Calculated properties

crystal  space group  method  remark  highest zone-center phonon frequency [cm-1]
CaCdSi (calcium cadmium silicide)  P63/mmc, no. 194  PET-OMat-S (machine-learned potential)  without LO-TO splitting  293